Formula	Space group	System	Method	Result	experiment
EuZn2P2	P-3m1, No. 164	-	r²SCANh	calculated smallest valence-to-conduction band separation at the same k-point 0.80 eV	-
C15 LaRh2	Fd-3m, No. 227	-	DFT-LDA	E_f -0.68 eV/atom	-
red bronze KMo3O9	C2/m, No. 12	on the r2SCAN+U structure	HSE06 hybrid DFT	calculated smallest valence-to-conduction band separation at the same k-point 1.12 eV	-
rock-salt sodium bromide	-	-	DFT (PBE)	static k value 7.2	static permittivity 6 (single crystal, 293 K, at 1 MHz)
Ag4V2O7 (silver pyrovanadate)	Pbca, No. 61	-	r2SCAN meta-GGA	calculated band gap Eg 1.66 eV	-
IrSi3 (iridium trisilicide)	P63mc, No. 186	-	DFT-LDA	lattice constant a 4.715 Å; cell length c 6.270 Å	a = 4.35, c = 6.63 Å (hexagonal)
rock-salt EuSe	Fm-3m	-	B3LYP	TO phonon wavenumber at the Brillouin zone centre 110 1/cm	zone-centre TO phonon 130 cm⁻¹ (cubic, 4.2 K, Raman scattering)
olivine-type cadmium orthogermanate	-	-	DFT (PBE)	E_f -1.36 eV/atom	-